Calculated properties

- interstitial Cl atom in the subsurface layers of the Al/Ru-terminated RuAl(110) slab, 1.3 Cl atoms/nm², most stable site 2.15 to 4.3 Å deep: rev-vdW-DF2 (remark: metastable, as a structure with a displaced host atom lies lower) vertical offset of Cl above the highest atoms of the clean substrate -3.20 Å, nearest-neighbor Cl–Ru distance 2.18 Å, nearest-neighbor Cl–Al distance 2.19 Å, atoms-in-molecules (AIM) charge of chlorine -0.99 e